| crystal | space group | case | theory | remark | result |
|---|---|---|---|---|---|
| a-SiO$_2$ slab carrying 1.4 free OH per nm² of surface | - | etch step (*O)2SiF2 + Cl2(g) → (*O)SiClF2 + *OCl (Cl2 breaking the Si-O back bond; once the site has reacted with 1 HF), Si site with initial bond lengths Si-F 1.58, 1.58 Å and Si-O 1.59, 1.60 Å, breaking the 1.59 Å bond, 1.45 nm² cell | RPBE//r²SCAN+rVV10 | r2SCAN+rVV10 missed its lab check on barriers; a lower path may exist; one patch of a glass that a learned potential made; one site of one small amorphous model; the surface is metastable, as it has a lower form | barrier height ΔE‡ above the adsorbed pre-reaction complex 2.70 eV; transition-state energy relative to the separated reactants 2.87 eV; back-reaction barrier 1.56 eV; overall barrier height (largest energy of any state relative to any preceding state) 2.87 eV |
| cobalt disilicide | Fm$\bar{3}$m | freestanding 1.84 nm (111) film, 18 atomic layers, Si termination top and bottom, bulk-truncated d$_{12}$(Si–Co) = 0.77 Å, ordered N adatoms (8.2 nm⁻²) on the top face only, 300 K, I ∥ [1$\bar{2}$1] | DFT-r2SCAN | not checked against measurements; the adsorbed layer is unstable against desorbing as molecules | ballistic Landauer conductance per unit width at μ − E$_F$ = -0.2 eV 16.2 G₀/nm; ballistic Landauer conductance per unit width at μ − E$_F$ = -0.1 eV 15.5 G₀/nm; ballistic Landauer conductance per unit width at μ − E$_F$ = +0.1 eV 15.0 G₀/nm; ballistic Landauer conductance per unit width at μ − E$_F$ = +0.2 eV 13.8 G₀/nm |
| amorphous In-Ga-Zn oxide (In:Ga:Zn = 1:2:1) | - | In atom (neighbours O at 2.10, 2.16, 2.16, 2.16, 2.27 and 2.28 Å; nearest metal Ga at 3.26 Å; 5.2 Å from the defect) at an O vacancy (charge +1; the missing O was bonded to 1 In and 2 Ga; nearest metals Ga at 1.7 Å, In at 2.0 Å, Ga at 2.4 Å, Zn at 2.7 Å and Ga at 3.6 Å) | LAK on r²SCAN geometries | a learned potential made the glass; this form is never the stable one in HSE06 | integrated s spin density within the atom's PAW sphere 0.002 electrons; p-projected spin density integrated over the atomic PAW sphere 0.002 electrons; d-projected spin population within the atomic PAW sphere 0.001 electrons |
| gaseous FeI(CO)4 | - | name: tetracarbonyliodoiron | B2GP-PLYP-D3(BJ)//ωB97X-D3(BJ) | not checked against measurements; the double hybrid and the other functionals disagree; probably a little low, as the bonds to iodine come out too short | vertical electron affinity 3.49 eV; vertical detachment energy of the anion 4.59 eV |
| oxidation of the Ga–P bond in the GaP cluster model Ga(OH)$_2$(H$_2$O)-PH$_2$ by Br$_2$ in aqueous solution | - | multistep oxidation in 1 M etchant with 3 extra explicit solvent waters | ωB97M-V/SMD//B3LYP-D4 | this method missed its lab check; no saddle was found, so a constrained structure stands in for it; includes the metal's uptake of water; the metal may hold too few waters | electronic energy of the first transition state relative to the separated reactants (P-Br forms and Br-Br breaks) -57.9 kJ/mol; electronic energy of TS2 (P–Br bond formation) relative to separated reactants -211.8 kJ mol⁻¹ |
| zinc-blende AlAs | F-43m | Zr on Al's site, charge +1, no free-carrier scattering | r²SCAN + T-matrix and Boltzmann transport | this method missed its lab check on dopants that give free carriers; the defect's scattering is probably a little low | n$_{defect}$ for a 10% reduction in κ$_L$ at 300 K 2.1e+18 cm^-3; n$_{defect}$ for a 50% reduction in κ$_L$ at 300 K 3.4e+19 cm^-3 |
| gas-phase dissociation ZrCpH2⁺ → ZrCpH + H⁺ | - | - | ωB97M-V//ωB97X-D3(BJ) | not checked against measurements | energy of dissociation at 0 K 10.18 eV |
| rhodium silicide | Pnma | Si vacancy defect (VSi) | RPBE + transition-state theory with r²SCAN vibrations | the same calculation in r2SCAN missed its lab check on diffusion in compounds | log₁₀ of the defect's own diffusivity parallel to a (cm²/s, not multiplied by defect concentration) at 300 °C -15.2 |
| TiN(001)/a-HfO$_2$/a-SiO$_2$/TiN(001) with 1.7 nm⁻² of excess O | - | O atom (bonded to 1 Si at 1.62 Å and 1 Ti at 1.84 Å with an angle of 133°; 2.0 Å into the amorphous SiO2 from the electrode's outer plane) in a stack | PBEsol ΔSCF on r²SCAN geometries | atoms' shifts narrowly missed their lab check; one small model of the interface; the oxide's binding energies are probably too high | E$_B$(O 1s) relative to E$_F$, calibrated to one measured peak 530.35 eV |
| orthorhombic Pca2₁ HfO$_2$ | - | (011) thin film under -2% epitaxial strain, equal biaxial, single-domain, Cartesian 1 along the longest lattice vector, 3 along +P with fluorite as the zero of polarization | DFT (LDA) | not checked against measurements | effective piezoelectric coefficient d$_{33}$,f of a clamped film along the film normal -0.64 pm/V |
| amorphous 2:1:2 indium-gallium-zinc oxide | - | O atom (bonded to 3 In and 1 Zn; 3.11 Å from the defect) at interstitial H (charge +1; as a hydroxyl; nearest metals In at 2.6 Å, Zn at 2.7 Å, In at 2.7 Å, In at 2.7 Å and In at 2.8 Å) | DFT-r2SCAN | not checked against measurements; a learned potential made the glass; without the cell's charged background, about 0.2 eV higher per unit of positive charge; with the core hole its sign may differ | ΔE$_B$(O 1s, initial state) with respect to the pristine-film O average 0.09 eV; O 1s binding energy shift in the initial-state approximation, relative to the same atom without the defect 0.14 eV |
| an isolated pair of neutral Mg and Sr atoms | - | lowest electronic state found, relative to the separate atoms | scalar-relativistic MP2 | not checked against measurements | V(r = 0.6 Å) 550.1 eV; V(r = 0.7 Å) 326.0 eV; V(r = 0.8 Å) 207.0 eV; V(r = 0.9 Å) 140.0 eV; V(r = 1 Å) 98.97 eV; V(r = 1.1 Å) 71.05 eV |
| (2×1) phase of H-capped Si(001) | - | reaction GeH3SiH3(g) + H* → GeH3* + SiH4(g) (exchange with a surface group; the molecule's Ge atom gives one of its own H atoms to the leaving group, and takes the surface's) at a surface Ge atom next to Ge, calculated in a cell of 2.36 square nanometers | RPBE//r²SCAN+rVV10 | not checked against measurements | intrinsic activation energy (adsorbed state to transition state) 1.20 eV; transition-state energy relative to the separated reactants 1.62 eV; E(TS) − E(adsorbed products) 1.73 eV; largest energy rise from any state to any later state along the reaction coordinate, including product desorption 1.62 eV |
| STO | Pm$\bar{3}$m | cubic perovskite structure, in tension along [100], other stresses relaxed | DFT-r2SCAN | in r2SCAN the structure is unstable, or nearly so, even before it's strained | relative change in volume ΔV/V$_0$ under 1% tensile strain 0.5 %; relative change in volume ΔV/V$_0$ under 2.5% tensile strain 1.4 %; relative change in volume ΔV/V$_0$ under 5% tensile strain 2.8 %; relative change in volume ΔV/V$_0$ under 7.5% tensile strain 4.3 %; relative change in volume ΔV/V$_0$ under 10% tensile strain 5.8 %; relative change in volume ΔV/V$_0$ under 12.5% tensile strain 7.4 % |
| oxygen interstitial defect in amorphous In-Ga-Zn oxide of metal composition In:Ga:Zn = 1:1:2 | - | at a site where it rests at charge 0 as a peroxide ion, with O bonded to Ga at 2.14 Å, Zn at 2.16 Å, In at 2.22 Å, and O bonded to Ga at 1.91 Å, Zn at 2.10 Å, Zn at 2.11 Å | DFT-r2SCAN | a learned potential made the glass; not checked against measurements, and a related check on crystals missed; a single hole may be bound too weakly; one site in one model | (0/−) CTL below the CBM 0.50 eV; (−/2−) CTL below the CBM 0.82 eV; (0/−) CTL above the VBM 0.78 eV; (−/2−) CTL above the VBM 0.47 eV |
| amorphous indium zinc oxide with an atomic In:Zn ratio of 1:3 | - | Zn atom (bonded to 4 O; 3.72 Å from the defect) at an O vacancy (charge +2; the missing O was bonded to 1 In and 3 Zn; nearest metals Zn at 1.9 Å, In at 2.6 Å, Zn at 2.7 Å, Zn at 2.7 Å and Zn at 3.1 Å) | LAK on r²SCAN geometries | such values missed their lab check; a learned potential made the glass; the sign means little, as η is near 1 | ⁶⁷Zn quadrupole coupling constant (C_Q) -18.9 MHz |
| a free-standing (101) film of 8 cation layers cut from tetragonal (P42/nmc) Hf0.5Zr0.5O2 | - | indexed on a 3.6 × 3.6 × 5.2 Å cell, Hf and Zr in alternate planes, bare | r²SCAN+rVV10 | not checked against measurements | surface stress component parallel to the 7.16 Å lattice vector (positive = tensile) 5.64 N/m; surface stress perpendicular to the 7.16 Å cell edge (tensile positive) 4.77 N/m; unsigned shear surface stress along the cell's 7.16 Å side 0.08 N/m |
| (0001) surface of β-Si$_3$N$_4$ bearing 6.0 NH$_2$ and 6.0 NH per square nanometer | - | band of the symmetric N-H stretch of weakly hydrogen-bonded NH2 bonded to Hf and Si (one mode per cell) at the reacting site after the step N-H* + Hf(OMe)4 → N-Hf(OMe)3* + MeOH, cell covering 1.5 square nanometres | r²SCAN+rVV10 | such values missed their lab check in r2SCAN+rVV10; the product may have lower forms | ν̃_harm 3482 cm⁻¹; harmonic frequency ω of the deuterated analog (D for H) 2518 cm⁻¹ |
| Σ5 (310)[001] symmetric tilt grain boundary in θ-CuAl2 | - | - | DFT-PBEsol | not checked against measurements | grain boundary formation energy 0.285 J m⁻² |
| Al(CH$_3$)Cl$_2$* → Al(CH$_3$)Cl* + Cl* on Mo(321) | - | - | harmonic transition-state theory on RPBE//rev-vdW-DF2 | the saddle is mainly another motion than the bond's breaking; further bonds break past the saddle | log10 of the rate constant of the forward reaction in s⁻¹ at 200 °C 13.0; log10 of the rate constant of the forward reaction in s⁻¹ at 300 °C 13.1; log10 of the rate constant of the forward reaction in s⁻¹ at 400 °C 13.1; log10 of the site-normalized backward rate constant in s⁻¹ at unit coverages, 300 °C 6.8; log10 of the reactive uptake coefficient per gas-surface collision at T = 300 °C 0.0 |
| substitutional B at the Si site 0.4 Å below the Sc-terminated ScSi(010) surface | - | axes c < a < b | r²SCAN+rVV10 on rescaled rev-vdW-DF2 geometries | the same calculation in rev-vdW-DF2 missed its lab check on pure metals; run without spin, though it may be magnetic | formation energy of substitutional B at the Si site relative to BH$_3$(g) − 3/2 H$_2$(g) and Si(s) -0.10 eV |
| intermediate minimum on the potential energy surface for the gas-phase ligand exchange In(CH$_3$)$_3$ + AlH$_3$ → InH(CH$_3$)$_2$ + AlH$_2$(CH$_3$) | - | S = 0, new bonds formed and old bonds not yet broken | r²SCAN-D4//ωB97X-D3(BJ) | not checked against measurements | enthalpy relative to the separated reactants at 298 K -121.0 kJ mol⁻¹ |
| InGaZnO$_4$ (amorphous, low density, 4.75 g/cm³) | - | In atom (neighbours O at 2.09, 2.11, 2.12 and 2.22 Å; nearest metal Ga at 3.08 Å; 1.76 Å from the defect) at an O vacancy (charge +1; the missing O was bonded to 1 In and 2 Ga; nearest metals In at 1.8 Å, Ga at 1.8 Å, Ga at 2.8 Å, Ga at 3.2 Å and Zn at 3.6 Å) | HSE06 on r²SCAN geometries | a learned potential made the glass; this form is never the stable one in HSE06 | integrated s spin density within the atom's PAW sphere 0.054 electrons; p-projected spin density integrated over the atomic PAW sphere 0.041 electrons; d-projected spin population within the atomic PAW sphere 0.012 electrons |
| reaction Sc(acac)* → Sc(CH3C(O)CHC(CH2)O)* + H* on Al/Sc-terminated Al3Sc(111) | - | acac: acetylacetonate | rev-vdW-DF2 | this method missed its lab check | activation energy from the adsorbed reactant 0.79 eV |
| amorphous In-Ga-Zn oxide (In:Ga:Zn = 2:2:1) | - | O atom (of a hydroxyl; neighbours Zn at 1.99 Å (which has 4 O), In at 2.26 Å (6 O), In at 2.47 Å (4 O); H at 0.969 Å; 0.97 Å from the defect) at interstitial H (charge -1; as a hydroxyl; nearest metals Zn at 2.2 Å, In at 2.5 Å, In at 2.6 Å, Ga at 2.7 Å and Zn at 2.7 Å) | HSE06 on r²SCAN geometries | such values missed their lab check; a learned potential made the glass; metals trap two of the electrons, and in HSE06 such forms are almost never as stable as charge +1; includes a lasting rearrangement of the glass | ¹⁷O NMR quadrupolar coupling parameter C_Q -6.23 MHz; EFG asymmetry parameter η 0.57 |
| Si(110), with one H on each top Si atom | - | etch step (*Si)(*SiH)2SiCl + HCl(g) → (*Si)(*SiH)SiCl2 + *SiH2 (HCl breaking the Si-Si chain bond), 1.25 nm² cell | HSE06-D3(BJ)//r²SCAN+rVV10 | its k-points omit Γ, so the gap may be too wide | computed electronic gap of the starting thin slab model, counting surface states 2.51 eV; energy of the highest occupied state of the initial slab, referenced to vacuum -5.71 eV; E$_{LUMO}$ − E$_{vac}$ of the slab before reaction -3.20 eV; computed band gap of the thin slab at the transition state, including surface states 2.40 eV; computed band gap of the thin slab with adsorbed products, including surface states 2.47 eV |
| single Cu adatom on 1 ML pseudomorphic Ru/Rh(111) | - | - | DFT-PBEsol | not checked against measurements; the added element's arrangement is assumed | minimum activation energy for surface diffusion by hopping 0.122 eV |
| nickel disilicide | Fm$\bar{3}$m | freestanding 1.24 nm (111) film, conduction along [10$\bar{1}$] at 300 K, partitioned by atomic-sphere projection weights, slab of 12 atomic layers cleaved to leave Si 0.78 Å above the underlying Ni plane on each face, ordered array of 8 O adatoms per nm² on the upper face | DFT-r2SCAN | - | G$_{layer}$/G$_{total}$ (ballistic, layer 6 from the top, Si) 4.1 %; G$_{layer}$/G$_{total}$ (ballistic, layer 7 from the top, Si) 4.3 %; G$_{layer}$/G$_{total}$ (ballistic, layer 8 from the top, Ni) 14.8 %; G$_{layer}$/G$_{total}$ (ballistic, layer 9 from the top, Si) 3.6 %; G$_{layer}$/G$_{total}$ (ballistic, layer 10 from the top, Si) 2.8 %; G$_{layer}$/G$_{total}$ (ballistic, layer 11 from the top, Ni) 17.6 % |
| α-AlF$_3$ (11$\bar{2}$0) | - | ligand transfer F* + TiCl4 → Cl* + TiFCl3, which hands Cl to a top Al atom (originally bonded to 5 F), simulation cell with a 1.39 nm² cross-section parallel to the surface | r²SCAN+rVV10 | not checked against measurements | reaction energy from the separated reactants to the separated products 0.06 eV; ΔE from separated reactants to adsorbed products, prior to desorption -1.67 eV; product desorption energy 1.73 eV |
| amorphous Al2O3 with 7.2 OH per nm² | - | reaction Hacac → acac* + H* (by O-H scission; Hacac = acetylacetone (enol)), 1.11 nm² cell | optB88-vdW//r²SCAN+rVV10 | r2SCAN+rVV10 missed its lab check on barriers; a lower path may exist; one patch of a glass that a learned potential made; the slab has a lower form | barrier height measured from the adsorbed state 1.01 eV; transition-state energy relative to the separated reactants -0.52 eV |
| amorphous 5:1:6 indium-gallium-zinc oxide | - | O atom (bonded to 2 In and 1 Zn; 3.88 Å from the defect) at interstitial H (charge -1; as a hydroxyl; nearest metals Zn at 2.3 Å, Zn at 2.3 Å, Zn at 2.5 Å, In at 2.6 Å and Ga at 2.7 Å) | DFT-r2SCAN | such values missed their lab check; a learned potential made the glass; it may ionize in a larger cell; metals trap two of the electrons, and in HSE06 such forms are almost never as stable as charge +1; includes a lasting rearrangement of the glass | ¹⁷O NMR quadrupolar coupling parameter C_Q 4.04 MHz; EFG asymmetry parameter η 0.53 |
| amorphous In-Ga-Zn oxide (In:Ga:Zn = 2:3:1) | - | In atom (bonded to 5 O and 1 H; to 6 O without the defect; 1.85 Å from the defect) at an O vacancy holding two H (charge 0; as two H on metals; the missing O was bonded to 1 In and 2 Ga; nearest metals Ga at 1.8 Å, In at 2.1 Å, Ga at 2.5 Å, Zn at 3.3 Å and Ga at 3.4 Å) | LAK on r²SCAN geometries | such values missed their lab check, which had only other elements; a learned potential made the glass | ¹¹⁵In NMR quadrupolar coupling parameter C_Q 192 MHz |